Simulation summary

crystal; space group; theory; remark; result
Ag₂AsCuO₄; P1; HSE06 + SOC; -; "undoped electrical conductivity over relaxation time along the best-conducting direction at 600 K 0.00045 ×10¹⁸ per Ω m s; undoped electrical conductivity over relaxation time along the best-conducting direction at 900 K 0.026 ×10¹⁸ per Ω m s; σ_2/τ (undoped, 600 K) 0.00025 ×10¹⁸ per Ω m s; σ_2/τ (undoped, 900 K) 0.014 ×10¹⁸ per Ω m s; smallest principal value of intrinsic σ/τ at 600 K 0.00015 ×10¹⁸ per Ω m s; smallest principal value of intrinsic σ/τ at 900 K 0.0092 ×10¹⁸ per Ω m s"
molybdenum dinitride; P-6m2; r2SCAN + SOC; The undoped crystal's own electrons and holes change the coefficient by 10 μV/K or more up to 10¹⁸ per cm³ at 900 K, and the second set's often at heavier doping and lower temperature too. Those values hang on the gap, and on giving electrons and holes the same relaxation time. r2SCAN usually makes a gap too narrow. HSE06 gives these bands a gap of 1.17 eV; "intrinsic conductivity per unit relaxation time (σ/τ) at T = 600 K 0.00040 ×10¹⁸ per Ω m s; intrinsic conductivity per unit relaxation time (σ/τ) at T = 900 K 0.021 ×10¹⁸ per Ω m s"
CdGaSSb; R3m; HSE06 + SOC; -; "intrinsic conductivity per unit relaxation time (σ/τ) at T = 600 K 0.0029 ×10¹⁸ per Ω m s; intrinsic conductivity per unit relaxation time (σ/τ) at T = 900 K 0.048 ×10¹⁸ per Ω m s"
SbTe; P-3m1; HSE06 + SOC; -; "intrinsic conductivity per unit relaxation time (σ/τ) at room temperature 4.2 ×10¹⁸ per Ω m s; intrinsic conductivity per unit relaxation time (σ/τ) at T = 600 K 5.6 ×10¹⁸ per Ω m s; intrinsic conductivity per unit relaxation time (σ/τ) at T = 900 K 7.6 ×10¹⁸ per Ω m s"
Cu2ZnSnTe2Se2; C2; r2SCAN + SOC; The undoped crystal's own electrons and holes change the coefficient by 10 μV/K or more up to 10¹⁹ per cm³ at 300 K, up to 10²⁰ at 600 K and up to 10²⁰ at 900 K, and the second set's often at heavier doping and lower temperature too. Those values, of which some even have their sign reversed, hang on the gap, and on giving electrons and holes the same relaxation time. r2SCAN usually makes a gap too narrow. HSE06 gives these bands a gap of 0.50 eV; "intrinsic conductivity per unit relaxation time (σ/τ) at room temperature 0.63 ×10¹⁸ per Ω m s; intrinsic conductivity per unit relaxation time (σ/τ) at T = 600 K 2.6 ×10¹⁸ per Ω m s; intrinsic conductivity per unit relaxation time (σ/τ) at T = 900 K 5.6 ×10¹⁸ per Ω m s"
SnSe5; C2/m; r2SCAN + SOC; The undoped crystal's own electrons and holes change the coefficient by 10 μV/K or more up to 10¹⁸ per cm³ at 600 K and up to 10¹⁹ at 900 K, and the second set's often at heavier doping and lower temperature too. Those values, of which some even have their sign reversed, hang on the gap, and on giving electrons and holes the same relaxation time. r2SCAN usually makes a gap too narrow. HSE06 gives these bands a gap of 0.76 eV; "intrinsic conductivity per unit relaxation time (σ/τ) at room temperature 0.00014 ×10¹⁸ per Ω m s; intrinsic conductivity per unit relaxation time (σ/τ) at T = 600 K 0.061 ×10¹⁸ per Ω m s; intrinsic conductivity per unit relaxation time (σ/τ) at T = 900 K 0.62 ×10¹⁸ per Ω m s"
BiRuTe; P21/c; HSE06 + SOC; -; "undoped electrical conductivity over relaxation time along the best-conducting direction at 600 K 0.0064 ×10¹⁸ per Ω m s; undoped electrical conductivity over relaxation time along the best-conducting direction at 900 K 0.14 ×10¹⁸ per Ω m s; σ_2/τ (undoped, 600 K) 0.0053 ×10¹⁸ per Ω m s; σ_2/τ (undoped, 900 K) 0.12 ×10¹⁸ per Ω m s; smallest principal value of intrinsic σ/τ at 600 K 0.0033 ×10¹⁸ per Ω m s; smallest principal value of intrinsic σ/τ at 900 K 0.089 ×10¹⁸ per Ω m s"
AgSeSrTe₂Y; Cmcm; r2SCAN + SOC; The undoped crystal's own electrons and holes change the coefficient by 10 μV/K or more up to 10¹⁸ per cm³ at 900 K, and the second set's often at heavier doping and lower temperature too. Those values hang on the gap, and on giving electrons and holes the same relaxation time. r2SCAN usually makes a gap too narrow. HSE06 gives these bands a gap of 1.37 eV; "relaxation-time-normalized electrical conductivity of the undoped crystal parallel to the a axis at 600 K 0.00018 ×10¹⁸ per Ω m s; relaxation-time-normalized electrical conductivity of the undoped crystal parallel to the a axis at 900 K 0.011 ×10¹⁸ per Ω m s; ratio of b-axis electrical conductivity to relaxation time at 600 K without doping 0.00011 ×10¹⁸ per Ω m s; ratio of b-axis electrical conductivity to relaxation time at 900 K without doping 0.0064 ×10¹⁸ per Ω m s; σ_c/τ (undoped, 600 K) 5.6e-05 ×10¹⁸ per Ω m s; σ_c/τ (undoped, 900 K) 0.0031 ×10¹⁸ per Ω m s"